{"compound": "MgHg2S3", "space_group": "Imm2", "method": "PBEsol", "mean electron mass [electron masses]": 0.08}
{"compound": "CdI2-type SiS2", "system": "vanadium at the Si position, substituted fraction x = 1/9", "method": "PET-OMat-S+D3(BJ) (machine-learned potential)", "substitution energy [eV]": -0.01}
{"compound": "(010)-oriented InBi2S4I surface", "space_group": "C2/m", "system": "d_slab = 9.8 Å", "method": "r2SCAN", "ionization potential [eV]": 5.92}
{"compound": "Pt4La2Mg3Ca", "space_group": "C222", "method": "HSE06", "remark": "doubtful: it includes the strain energy of another functional's geometry", "energy of mixing from Mg2LaPt2 and Ca2LaPt2 in the I4/mmm structure [meV/atom]": 9.694}
{"compound": "Ga3B2P3Sb2", "space_group": "R3m", "system": "(11-20) surface, 7.5 Å film", "method": "HSE06", "remark": "doubtful: it includes the strain energy of another functional's geometry", "surface energy [J/m²]": 0.42}
{"compound": "SnSi2Ge3", "space_group": "P63mc", "system": "neutral Si on the Ge site (next to 3 Si and 1 Sn), supercell size: 36 atoms, reference: pure elements", "method": "rVV10", "defect formation energy [eV]": 0.12}
{"compound": "(110)-oriented AlIrMn2 surface", "space_group": "F-43m", "system": "d_slab = 4.1 Å", "method": "r2SCAN+rVV10", "density of states within about 0.2 eV of the Fermi level [states/eV per atom]": 0.536, "spin polarisation near the Fermi level [%]": -10.10, "largest spin moment on one atom [μB]": 4.208}
{"compound": "(101)-oriented ordered Hf0.8Zr0.2Co surface", "space_group": "P4/mmm", "system": "d_slab = 9.2 Å", "method": "PBEsol", "density of states within about 0.2 eV of the Fermi level [states/eV per atom]": 0.927, "spin polarisation near the Fermi level [%]": -8.25, "largest spin moment on one atom [μB]": 0.828}